SevenNet-0 (machine-learned potential) gives Mo1 N3 Ti1 Zr1 (No. 156) a bulk elastic modulus of 245 GPa.
DFT-LDA gives Mo1 Se1 Te1 (No. 187) a bulk elastic modulus of 51 GPa.
GGA-PBEsol predicts that Al2 As3 In1 (No. 119) has a bulk elastic modulus of 66 GPa.
RPBE gives altaite (PbTe) a bulk elastic modulus of 34 GPa. In experiments on it, the bulk modulus is 38.9 GPa (6-coordinated).
PBE+D3(BJ) gives InGaS2 (P-6m2) a bulk elastic modulus of 32 GPa.
GGA-PBE predicts that N2 Si1 Zn1 (No. 156) has a bulk elastic modulus of 166 GPa.
r2SCAN meta-GGA gives B2 RuHf (remark: doubtful) a bulk elastic modulus of 212 GPa.
SevenNet-l3i5 (machine-learned potential) gives S1 Se1 Te2 Zn4 (No. 123) a bulk elastic modulus of 57 GPa.
GGA-PBEsol predicts that Al1 N4 Sc2 Y1 (No. 139) has a bulk elastic modulus of 201 GPa.
PET-OMat-S (machine-learned potential) predicts that Ag3 Al2 Cu3 (No. 166) has a bulk elastic modulus of 110 GPa.
DFT-LDA predicts that vacancy-ordered double perovskite Cs2PbCl6 (Fm-3m) has a bulk elastic modulus of 20 GPa.
GGA-PBEsol gives As1 In4 P3 (No. 38) a bulk elastic modulus of 64 GPa.